Within HSE06, a (100)-oriented surface of Pt7Ga2Sn (I4/mmm) (8.1 Å thick) is found to have a work function Φ of 4.9 eV.
Within r2SCAN, Fe2Pt2PdNi2 (C2/m) is found to have a computed band gap Eg of 0.0 eV.
Neutral Cu(i) in PtPdF5 (C2/c) (pure-element reservoirs, 28-atom supercell) was studied in HSE06 (remark: doubtful: it includes the strain energy of another functional's geometry), where its E_form equals -2.9 eV.
Within PBEsol, Au6Ag5Ge (C2/m) is found to have a minimum optical phonon frequency ω_min at the Γ point (imaginary modes negative) of 34.81 1/cm.
Ge(Ta) (site 1 of 2) in 4Hb-tantalum disulfide (1/12 substitution) was studied in OFR2, where its average DOS within approximately ±0.4 eV of the Fermi level equals 0.496 states/eV per atom.
Within N12, a (11-20)-oriented surface of LaPtAs (P-6m2) (8.7 Å thick) is found to have a computed band gap Eg of 0.0 eV.
kyanite (Al2SiO5) (P-1) was studied in HSE06, where its computed largest energy gap near the Fermi level equals 7.722 eV and its computed occupied-unoccupied gap equals 7.722 eV. Measurements on Al2SiO5 (P-1) find a band gap of 9.4 eV (kyanite, 300 K, normal-incidence specular reflectance).
Within PBEsol, the (010) surface of RhCoCuAl3 (Amm2) (10.4 Å film) is found to have an average DOS within approximately ±0.2 eV of the Fermi level of 0.513 states/eV per atom.
Hg(Sb) in SnSb2Te4 (R-3m) (1/8 substitution) was studied in r2SCAN+rVV10, where its energy of substitution equals 0.2 eV.
Within PBEsol, Ta2Se3 (P21/m) is found to have an average DOS within approximately ±0.2 eV of the Fermi level of 0.378 states/eV per atom.
Within LDA, KYTe2 (R-3m) is found to have a computed largest energy gap near the Fermi level of 1.186 eV and a computed occupied-unoccupied gap of 1.186 eV.
Within r2SCAN, neutral V(O) in SrMgIrO6 (P312) (pure-element reservoirs, 27-atom supercell) is found to have an E_form of 0.7 eV.
Within r2SCAN, La2CoSiGe (Cm) is found to have a density of 6.387 g/cm3, a mean nearest-neighbor separation of 2.629 angstrom, a lattice constant a of 11.16 angstrom, a cell parameter along the b axis of 4.182 angstrom, a c of 10.98 angstrom and an angle between the a and c axes of the conventional cell of 117.4 degrees.
Within HSEsol, a (101)-oriented surface of rubidium hexabromotellurate (I4/m) (18.6 Å thick) is found to have an ionisation energy of 6.6 eV.
Within PBEsol, In(Mg) in SrMgCu2Ga2 (C2/m) (1/4 substitution) is found to have an average DOS within approximately ±0.4 eV of the Fermi level of 0.398 states/eV per atom.
The (100) surface of Pd8CuIn2 (C2/m) (6.7 Å film) was studied in PBEsol, where its computed band gap Eg equals 0.0 eV.